Calculated properties

the reaction MoH2(EtCp)2* + O* → MoH2(cyclo[C(CHCH3)CHCHCHCH])(EtCp)* + OH* on Mo(110)
functional: harmonic transition-state theory on rev-vdW-DF2
remark: this method missed its lab check on barriers
log10 of the site-normalized forward rate constant in s⁻¹ at unit coverages, 200 °C: -0.9
log10 of the site-normalized forward rate constant in s⁻¹ at unit coverages, 300 °C: 1.4
log10 of the site-normalized forward rate constant in s⁻¹ at unit coverages, 400 °C: 3.0
300 °C reverse rate constant per site at unit coverages, log10(k/s⁻¹): 4.9

RuO2* → RuO* + O* on Ru(0001) already carrying 3.9 × 10¹⁴ CO/cm², in-plane cell area 1.02 nm²
functional: harmonic transition-state theory on rev-vdW-DF2
remark: this method missed its lab check on clean surfaces' barriers
base-10 logarithm of the forward reaction rate constant in s⁻¹ at 200 °C: 7.3
base-10 logarithm of the forward reaction rate constant in s⁻¹ at 300 °C: 8.2
base-10 logarithm of the forward reaction rate constant in s⁻¹ at 400 °C: 8.9
300 °C reverse rate constant per site at unit coverages, log10(k/s⁻¹): 4.0